Calculated properties

Q: What does PBEsol give for the (10-10) surface of Mg2ZnO3 (P-3m1) (5.2 Å film)?
A: The valence band maximum below the vacuum level is 5.59 eV.

Task: estimate the HSE06@PBE result for the (001) surface of orthorhombic BaCl2 (Pnma) (18.7 Å film).
Answer: valence band maximum below the vacuum level 7.53 eV

Task: estimate the MS2 result for an isolated sheet of GeBi2Te4 (R3m) (1-layer) (remark: doubtful).
Answer: valence band maximum below the vacuum level 4.72 eV

Task: estimate the PBE result for a ZrO2(100) slab (P4_2/nmc) (thickness t = 10.8 Å).
Answer: valence band maximum below the vacuum level 6.01 eV

Task: estimate the LDA result for the (11-20) surface of CdHgSeTe (P3m1) (4.5 Å film).
Answer: valence band maximum below the vacuum level 5.70 eV

Q: What does HSEsol give for the (100) surface of LiCuO2 (C2/m) (12.5 Å film) (remark: doubtful: the step to a band edge, which was taken from another method's bands, may not hold here)?
A: The valence band maximum below the vacuum level is 7.68 eV.

Q: What does vdW-DF-cx give for an YNbO4(001) slab (P2/c) (thickness t = 10.6 Å)?
A: The valence band maximum below the vacuum level is 7.29 eV.

Task: estimate the PBE result for a Na3HF2(001) slab (C2/m) (thickness t = 6.3 Å).
Answer: valence band maximum below the vacuum level 4.81 eV